1. As3Ce2Na2Rh in P63/mmc, hexagonal: r2SCAN+rVV10 net magnetization 0.00 μ_B/atom
2. Ag2O5Si2 in Pc, monoclinic: DD-r2SCANH with spin-orbit coupling offset of the lowest direct gap above the band gap computed with DD-r²SCANH 0.24 eV
3. GeO8P2Th in Pc, monoclinic, ISPIN = 1: DFT (r2SCAN) mass density 5.28 g/cm3, cohesive energy per atom 5.94 eV atom⁻¹
4. Ir2Th(100) slab in Fd-3m, cubic, alternative slab cut: DFT (r2SCAN) E_surf 2.02 J/m2
5. TaTe4Zr in C2/m, monoclinic: r2SCAN+rVV10 average volume per atom 28.9 A^3/atom
6. Br3GeRb in R3c, rhombohedral: r2SCAN+rVV10 net magnetization 0.00 μ_B/atom
7. GaInS2Se in Cmc21, orthorhombic: HSE06+D3 theoretical minimum direct band gap 2.15 eV, mass density 4.84 g/cm3, E_compound − E_competing phases 15 meV atom⁻¹
8. ErRu2Zr(110) slab in Fm-3m, cubic: PET-MAD, on a structure that it relaxed and DFT didn't N adsorption energy from a machine-learned potential (structure relaxed with the same potential) -1.53 eV
9. BaCoN in P4/mmm, tetragonal: r2SCAN+rVV10 mass density 5.96 g/cm3, cohesive energy per atom 4.57 eV atom⁻¹, DOS at the Fermi level 0.24 per eV per atom
10. Al2O6W in P-31m, trigonal: hybrid DFT (HSE06) theoretical minimum direct band gap 4.29 eV
11. Al4Ba in I4/mmm, tetragonal, compare: mixture: RPBE volume V from the Hammer–Hansen–Nørskov functional (RPBE) 24.30 A^3/atom, ΔEf (RPBE) -0.236 eV atom⁻¹; vs expt.: formation enthalpy -28 kcal/mol (298 K)
12. BaNH in Ibam: r2SCAN+rVV10 average volume per atom 18.0 A^3/atom
13. CaNi2As2 in I4/mmm, (103) surface, no spin: DFT-PBE E_surf 0.57 J/m2
14. LaPt(010) slab in Cmcm, orthorhombic: DFT (r2SCAN) E_surf 0.84 J/m2
15. SmIrSi in Pnma: DFT (r2SCAN) average volume per atom 18.4 A^3/atom
16. structure with chemical formula GeH2Br2: Quantum ESPRESSO (B86bPBE-XDM) lattice energy E_latt 63.7 kJ mol⁻¹, molar vol. 61.9 cm³/mol, mass density 3.79 g/cm3